Computed values

Ta4ZrFe5 [P4/mmm], at 6 GPa by optB88-vdW → net moment 0.4 μB per atom
Nb2 Ru3 Ta3 [Cmmm, #65] by r²SCAN-L → density of states within about 0.2 eV of the Fermi level 0.695 states/eV per atom